- amorphous 3:1:1 indium-gallium-zinc oxide, In atom (bonded to 6 O; 3.51 Å from the defect) at an O vacancy holding two H (charge 0; as two H on metals; the missing O was bonded to 1 In and 3 Zn; nearest metals Zn at 1.9 Å, Zn at 2.1 Å, In at 2.1 Å, Zn at 2.8 Å and Zn at 3.3 Å): r²SCAN (remark: such values missed their lab check, which had only other elements; a learned potential made the glass) quadrupole coupling C_Q of ¹¹⁵In 210 MHz, field-gradient asymmetry η 0.35
- amorphous 3:1:2 indium-gallium-zinc oxide, In atom (bonded to 5 O at 2.04 to 2.35 Å), defect-free, melt-quenched sample 4: r2SCAN with semicore states (remark: such values missed their lab check, which had only other elements; a learned potential made the glass) quadrupole coupling C_Q of ¹¹⁵In 448 MHz
- amorphous indium-gallium oxide (1:2 In:Ga), In atom (bonded to 5 O; to 6 O without the defect; 2.43 Å from the defect) at an O vacancy (charge 0; the missing O was bonded to 2 In and 1 Ga; nearest metals Ga at 1.6 Å, In at 1.9 Å, In at 2.4 Å, Ga at 3.0 Å and Ga at 3.4 Å): r²SCAN (remark: such values missed their lab check, which had only other elements; a learned potential made the glass) quadrupole coupling C_Q of ¹¹⁵In -129 MHz, field-gradient asymmetry η 0.12
- amorphous 2:2:1 indium-gallium-zinc oxide, In atom (bonded to 5 O at 2.07 to 2.28 Å), defect-free, melt-quenched sample 6: HSE06 on r2SCAN geometries (remark: such values missed their lab check, which had only other elements; a learned potential made the glass) quadrupole coupling C_Q of ¹¹⁵In -215 MHz
- amorphous indium-zinc oxide (5:1 In:Zn), In atom (neighbours O at 2.14, 2.16, 2.17, 2.25, 2.25 and 2.29 Å; nearest metal In at 3.08 Å; 2.72 Å from the defect) at interstitial H (charge +1; as a hydroxyl; nearest metals In at 2.6 Å, In at 2.7 Å, In at 2.7 Å, In at 2.8 Å and In at 3.0 Å): LAK on r2SCAN geometries (remark: such values missed their lab check, which had only other elements; a learned potential made the glass) quadrupole coupling C_Q of ¹¹⁵In 132 MHz, field-gradient asymmetry η 0.76
- amorphous InGaZnO₄ cooled from the melt at 3 K/ps, In atom (neighbours O at 2.10, 2.15, 2.23, 2.32 and 2.50 Å; H at 1.77 Å; nearest metal Zn at 2.78 Å; 1.77 Å from the defect) at an O vacancy holding one H (charge -1; as H on metal; the missing O was bonded to 2 In and 1 Ga; nearest metals Ga at 1.7 Å, In at 1.8 Å, In at 2.2 Å, Ga at 3.3 Å and Zn at 3.5 Å): HSE06 on r2SCAN geometries (remark: such values missed their lab check, which had only other elements; a learned potential made the glass; it may ionize in a larger cell; metals trap two of the electrons, and in HSE06 such forms are almost never as stable as charge +1) quadrupole coupling C_Q of ¹¹⁵In 301 MHz, field-gradient asymmetry η 0.56
- amorphous indium-gallium oxide (1:1 In:Ga), In atom (bonded to 5 O; to 6 O without the defect; 2.06 Å from the defect) at an O vacancy (charge +2; the missing O was bonded to 1 In and 2 Ga; nearest metals In at 2.1 Å, Ga at 2.2 Å, Ga at 2.3 Å, Ga at 2.7 Å and Ga at 3.2 Å): r²SCAN (remark: such values missed their lab check, which had only other elements; a learned potential made the glass; includes a lasting rearrangement of the glass) quadrupole coupling C_Q of ¹¹⁵In 316 MHz, field-gradient asymmetry η 0.57
- amorphous In2O3, In atom (bonded to 5 O at 2.08 to 2.24 Å), defect-free, quenched sample 1: LAK on r2SCAN geometries (remark: such values missed their lab check, which had only other elements; a learned potential made the glass; the sign means little, as η is near 1) quadrupole coupling C_Q of ¹¹⁵In -267 MHz